Computed values

1. interstitial H atom close to the interface of amorphous HfO$_{2}$ with single-layer MoS$_{2}$, 0.4 Å into monolayer MoS$_{2}$ from interface 2, bonded to 1 O in charge state +1 and to 1 S in charge state -1: r2SCAN+rVV10 (remark: one site in one model; one charge is only metastable; the same calculation in HSE06 missed its lab check) transition level above valence band of monolayer MoS2 (+1/0) 3.82 eV, transition level above valence band of monolayer MoS2 (+1/-1) 2.64 eV